hexagonal RbC8 in P6/mmm, [0001] axis strained uniaxially by +2% | PBE | density of states within about 0.2 eV of the Fermi energy: 0.240 states/eV per atom | E_strained − E_unstrained: -0.520 meV per atom | tension-positive uniaxial stress: 0.578 GPa
rhombohedral ZnCdW2O6 in R3, at 10 GPa | PBE | density of states within about 0.2 eV of the Fermi energy: 0.443 states/eV per atom